Computed values

Compound  Space group  Functional  Remark  net magnetization [Bohr magnetons per atom]
monoclinic N16 Y1 Zr11  #6  DFT-r2SCAN  -  0.0
tetragonal Ba1 Sb2 Zr1  #122  HSE06+D3  -  0.0
As2Te2Se  R-3m  r2SCAN+rVV10  -  0.0
Ta3AsS6  P63/mcm  DFT-PBEsol  -  0.0
tetragonal Nb1 O4 Ru1  #113  DFT-r2SCAN  -  0.0
tetragonal Be1 Se2 Zn1  #115  r2SCAN+rVV10  -  0.0
triclinic Al1 K1 La4 O20 Ta4 Ti1  #2  DFT-r2SCAN  -  0.0
rhombohedral Al2 Ga2 Mn1 Rh2  #166  DFT-r2SCAN  -  0.0
monoclinic Ba3 Cs2 Mo3 O20 Re2  #9  DFT-r2SCAN  -  0.0
tetragonal Hf2 Sb1 Se1 Si2  #129  DFT-r2SCAN  -  0.0
tetragonal Al3 As2 Ga1 Sb2  #115  r2SCAN+rVV10  -  0.0
trigonal Be11 Se12 Sn1  #162  DFT-HSE06  -  0.0
orthorhombic Li1 Ni3 Sn2  #58  DFT-r2SCAN  -  0.0
hexagonal As1 Ni2 Te2  #194  DFT-r2SCAN  -  0.0
tetragonal Al1 Cs1 Si1 Te2 Zr2  #119  r2SCAN+rVV10  -  0.0
L21 Ni2TaGa  -  DFT-r2SCAN  -  0.0
BiO2  P21/c  DFT-r2SCAN  -  0.0
hexagonal Ga1 Sm2 Tc3  #194  DFT-PBEsol  4f moments left out  0.0
rhombohedral Cu6 S1 Te3  #161  r2SCANh  -  0.0
monoclinic Al4 Sb2 Se1 Te2  #9  r2SCAN+rVV10  -  0.0
Zn2SiS4  I-4  DFT-r2SCAN  -  0.0
orthorhombic B3 Ti2  #63  DFT-r2SCAN  -  0.0
Sc2Mo2AlC2Cl  P63/mmc  DFT-PBEsol  -  0.0
PdHf15O32  P1  DFT-r2SCAN  -  0.0